First-principles data

According to hybrid DFT (HSE06), a near-interfacial C_i defect in the SiO<sub>2</sub>-on-4H-SiC(1-100) structure (site 0.6 Å deep on the a-SiO<sub>2</sub> side of interface 2, coordination 1 C + 1 O for q = +2, 1 C + 2 Si for q = -2) (remark: one site in one model; shallow levels aren't counted) has a stable charge with the Fermi level at the VBM of 4H-SiC of 2 e and a stable charge with the Fermi level at the CBM of 4H-SiC of -1 e.